Calculated properties

[DFT (PBEsol)] Mg2AsCl (space group No. 123) (remark: without LO-TO splitting): top optical phonon = 310 cm⁻¹
[DFT (PBEsol)] CoNiCuAl3 (space group P3m1), +1.6% biaxial strain in the (11-20) plane: resistivity at 300 K = 9.5 μΩ cm